Calculated properties

| Crystal | Space group | System | Method | Remark | Result |
|---|---|---|---|---|---|
| CsHO (100) surface | Pnma, orthorhombic | 8.8 Å thick | HISS+SOC | - | calculated E_g 4.62 eV |
| Cd2SnS4 | I-4 | - | PET-OMAD-S (machine-learned potential) | - | formation energy from the elements -0.51 eV atom⁻¹ |
| Cu2Pd2Ba3 (010) surface | C2/m, monoclinic | 6.6 Å thick | HISS | - | work function Φ 2.77 eV |
| Pt5NiAl9 | R3, rhombohedral | - | r2SCAN | - | mass density 9.074 g/cm^3; ⟨d_NN⟩ 2.490 angstrom; a-axis lattice constant 7.248 angstrom; cell parameter along the c axis 15.41 angstrom; average distance between Ni and its 11 nearest neighbours 2.631 angstrom; average distance between Pt and its 11 nearest neighbours 2.685 angstrom |
| GaSc2YN | P4/mmm, tetragonal | neutral point defect Y_Sc, relative to the pure elements, supercell of 30 atoms | SevenNet-0 (machine-learned potential) | - | formation energy E_f 0.15 eV |
| HgSbP | P3m1 | (11-20) surface, 5.8 Å film | PBEsol | - | ionization energy 4.54 eV |
| LiC2HO2 (110) surface | P-1, triclinic | 8.9 Å thick | CHGNet 0.3.0+D3(BJ) (machine-learned potential) | - | surface energy γ 0.31 J m⁻² |
| ordered Ge1.75Si0.25C | P3m1, trigonal | neutral point defect Si_Ge (site 3 of 7), relative to the pure elements, supercell of 36 atoms | PET-OMAD-S (machine-learned potential) | - | formation energy E_f -0.61 eV |
| AlGa2Hf2 (100) surface | Fdd2, orthorhombic | 4.7 Å thick | BLYP | - | work function Φ 3.53 eV |
| YScN2 | P-3m1 | neutral Y vacancy (site 1 of 2), 48-atom cell, from the pure elements | LDA | doubtful: it includes the strain energy of another functional's geometry | formation energy E_f 9.51 eV |
| ordered W0.5Mo0.5O3 | Pm, monoclinic | freestanding sheet, 2-layer slab | LDA | doubtful | ionization energy 9.06 eV |
| Nb2TaTiC3 | R3m, rhombohedral | - | PET-OMat-S (machine-learned potential) | - | softest optical mode frequency at q = 0 (negative if unstable) 78.14 cm⁻¹ |
| Pd3Se4 | P-1, triclinic | point defect S_Se (5-fold site), site fraction 1/20 | PET-OMAD-S (machine-learned potential) | - | substitution energy E_sub 0.13 eV |
| VNb2Ta3C6 (010) surface | C2/m, monoclinic | 14.0 Å thick | PBEsol | - | surface energy γ 3.56 J m⁻² |
| La6GeBi2Te3 | C2/m | neutral Bi interstitial, 36-atom cell, from the pure elements | vdW-DF2 | doubtful: it includes the strain energy of another functional's geometry | formation energy E_f 3.04 eV |
| FeTiSi (010) surface | Pnma, orthorhombic | 9.7 Å thick | LDA | doubtful: it includes the strain energy of another functional's geometry | surface energy γ 3.06 J m⁻² |
| Bi2SSeI2 | - | point defect Br_I (site 2 of 2) in a sheet, site fraction 1/12 | BLYP | - | calculated largest gap near E_F 1.651 eV; calculated electronic gap between occupied and empty levels 1.651 eV |
| Sr2AuSb | Fm-3m | neutral Au vacancy, 32-atom cell, from the pure elements | r²SCAN+D4 | - | formation energy E_f 1.15 eV |
| VZrHf2S8 | P2/m, monoclinic | point defect N_S (next to 2 Hf and 1 V), site fraction 1/16 | PBEsol+DMFT | - | maximum long-time d-shell magnetic moment in the paramagnetic phase 0.988 μ_B; largest instantaneous d-shell moment m_inst 1.895 μ_B |
| Ag2MgGeO4 | I-4, tetragonal | - | HSE06 | - | m_e* 0.33 m_e |
| FeRu5Sc6 | Immm, orthorhombic | - | PBEsol+DMFT | - | maximum long-time d-shell magnetic moment in the paramagnetic phase 1.850 μ_B; largest instantaneous d-shell moment m_inst 2.269 μ_B |
| Mn2GdSi2 (100) surface | I4/mmm, tetragonal | 7.7 Å thick | HSE06 | doubtful: it includes the strain energy of another functional's geometry | surface energy γ 1.66 J m⁻² |
| In3AuNi2Y3 | P31m, trigonal | neutral point defect V_Ni, relative to the pure elements, supercell of 27 atoms | PBEsol | - | formation energy E_f 1.24 eV |
| NbVRa2O6 | Fm-3m, cubic | neutral point defect Vac_Ra, 30-atom supercell | PBEsol | not the ground state | average outward relaxation of the first-neighbor shell around the defect 0.019 angstrom; largest displacement magnitude among host-lattice atoms 0.174 angstrom |